DFT results

[revPBE] Ag in Fm-3m: density of states within about 0.2 eV of the Fermi energy = 0.277 states/eV per atom, average Fermi velocity = 14.08 10⁵ m/s, polycrystalline shear modulus in the Voigt-Reuss-Hill approximation = 23.08 GPa, isotropic Young's modulus in the Voigt–Reuss–Hill (VRH) scheme = 62.68 GPa, c11 = 87.07 GPa, c12 = 66.96 GPa [expt.: shear modulus 29 GPa (polycrystal, cast block, average over directions, torsion), Young's modulus 76 GPa (fcc, 293 K), C11 124 GPa (fcc, 298 K), C12 92 GPa (cubic, single crystal, 298 K, adiabatic)]
[PBE] Pd2Ni2AuIn5 in Pm, #6, +2% biaxial strain in the (001) plane (remark: doubtful): density of states within about 0.2 eV of the Fermi energy = 0.415 states/eV per atom
[PBE] FeBC in P63mc, +0.5% biaxial strain in the (11-20) plane: density of states within about 0.2 eV of the Fermi energy = 0.412 states/eV per atom, DOS spin polarization near EF = -27.04 %, largest single-site spin moment (m_max) = 2.553 Bohr magnetons, E(ε) − E(0) = 0.429 meV/atom, mean biaxial stress (tension positive) = 2.167 GPa
[LDA] Sn (elemental tin) in Imma, #74: density of states within about 0.2 eV of the Fermi energy = 0.451 states/eV per atom, average Fermi velocity = 12.90 10⁵ m/s
[PBE] ZrW2TiSi4 in Pmm2, +1% biaxial strain in the (100) plane, other dimensions held: density of states within about 0.2 eV of the Fermi energy = 0.465 states/eV per atom, E(ε) − E(0) = 3.945 meV/atom, mean biaxial stress (tension positive) = 3.883 GPa
[PBE+D3] K6CTe in P-6m2, #187, on the lattice of K6CSe (remark: doubtful): density of states within about 0.2 eV of the Fermi energy = 0.383 states/eV per atom
[PBEsol] AuZnAl in F-43m, #216, on the lattice of PtZnAl: density of states within about 0.2 eV of the Fermi energy = 0.325 states/eV per atom, average Fermi velocity = 12.28 10⁵ m/s
[WC] La8S in P-62m, #189: density of states within about 0.2 eV of the Fermi energy = 1.340 states/eV per atom
[PBE] Ir2GaPb in P-6m2, #187 (remark: doubtful): density of states within about 0.2 eV of the Fermi energy = 0.439 states/eV per atom
[TPSS] NbZr2N3 in P-3m1, #164: density of states within about 0.2 eV of the Fermi energy = 0.381 states/eV per atom
[PBEsol] Te in Pm-3m, at 4 GPa: density of states within about 0.2 eV of the Fermi energy = 0.514 states/eV per atom, average Fermi velocity = 16.67 10⁵ m/s
[PBE] Pt4GeSi3 in Pm, +0.5% uniaxial strain along [010]: density of states within about 0.2 eV of the Fermi energy = 0.245 states/eV per atom, E(ε) − E(0) = 0.157 meV/atom, uniaxial tensile stress (negative in compression) = 0.610 GPa
[r2SCAN] NiAs-type chromium(II) telluride, -1% biaxial strain in the (0001) plane (remark: not the ground state): density of states within about 0.2 eV of the Fermi energy = 1.119 states/eV per atom, average Fermi velocity = 3.061 10⁵ m/s, largest single-site spin moment (m_max) = 3.705 Bohr magnetons [expt.: unstrained CrTe (NiAs type, P63/mmc): ordered moment 2.45 μB (for Cr)]
[LDA (VWN)] hexagonal close-packed aluminium, at 4.5 GPa: density of states within about 0.2 eV of the Fermi energy = 0.407 states/eV per atom, average Fermi velocity = 14.54 10⁵ m/s
[PBEsol] TaWB2 in R-3m, #166: density of states within about 0.2 eV of the Fermi energy = 0.357 states/eV per atom, average Fermi velocity = 5.030 10⁵ m/s
[LDA] B2 YZn in Pm-3m, #221: density of states within about 0.2 eV of the Fermi energy = 1.168 states/eV per atom, average Fermi velocity = 2.840 10⁵ m/s